ωB97M(2)//PBE0-D3(BJ) run on the gas-phase reaction La(OtBu)3 + H2O → La(OH)(OtBu)2 + tBuOH (remark: not checked against measurements; the saddle lies below the separated products; the reactants first form a complex; the barrier from the reactants' complex may be much higher) finished: ΔH^‡ at 298 K for one step, referenced to isolated reactants = -63.8 kJ mol⁻¹